Simulation summary

According to HSE06 hybrid DFT, As1 B2 Sb1 in R3m has a V/N of 15.7 Å³/atom.